## L10 titanium monoaluminide, Ag dopant on an Al site (AgAl), 1 out of 16
vdW-DF-cx results
remark: doubtful: it includes the strain energy of another functional's geometry
energy of substitution: 0.77 eV

## Y3NbRu4 (No. 123), Ni dopant on a Ru site (NiRu) (8-fold site), 1 out of 16
HSE06 hybrid DFT results
remark: doubtful: it includes the strain energy of another functional's geometry
energy of substitution: -0.06 eV

## A15 V3Ge (No. 223), Re dopant on a vanadium site (Re_V), 1 out of 24
rev-vdW-DF2 results
remark: doubtful: it includes the strain energy of another functional's geometry
energy of substitution: -0.20 eV

## ZrNiSi2 (No. 63), Co dopant on a Ni site (CoNi), 1 out of 8
BLYP results
remark: doubtful: it includes the strain energy of another functional's geometry
energy of substitution: -0.06 eV

## HfTiSe3Te (No. 11), Ta dopant on a Ti site (TaTi), 1 out of 4
rVV10 results
energy of substitution: 1.09 eV

## Ta2Nb2TiC5 (No. 160), Hf dopant on a Nb site (HfNb) (site 2 of 2), 1 out of 8
r²SCAN+SOC results
remark: doubtful: it includes the strain energy of another functional's geometry
energy of substitution: -0.83 eV

## WSnS2Te2 (No. 1), Se dopant on a S site (SeS) (site 1 of 4), 1 out of 8
DFT-LDA results
remark: doubtful: it includes the strain energy of another functional's geometry
energy of substitution: 0.44 eV

## ZrPtSe2Te2 (No. 156), Cl dopant on a Se site (ClSe) (next to 3 Zr), 1 out of 8
DFT-LDA results
remark: doubtful: it includes the strain energy of another functional's geometry
energy of substitution: -0.60 eV